Calculated properties

Within r2SCAN, for the best-conducting or the mean polarisation, CaPb (P4/mmm) is found to have a first plasmon energy Ep (best-conducting or mean polarisation) of 11.39 eV.
Within PBEsol, for the best-conducting or the mean polarisation, Au2Ca2Ba3Te2 (R-3m) (wavelength: 633, thickness: 10) is found to have a first plasmon energy Ep (best-conducting or mean polarisation) of 2.05 eV.
Within r2SCAN+rVV10, for the best-conducting or the mean polarisation, Tl6Hg2Ba (P4/mmm) is found to have a first plasmon energy Ep (best-conducting or mean polarisation) of 9.82 eV.
PtBaP (P-6m2) (wavelength: 633, thickness: 10) was studied in PBEsol, for the best-conducting or the mean polarisation, where its first plasmon energy Ep (best-conducting or mean polarisation) equals 11.84 eV and its photon energy at which the interband ε2 reaches 1 for the best-conducting or the mean polarization equals 0.71 eV.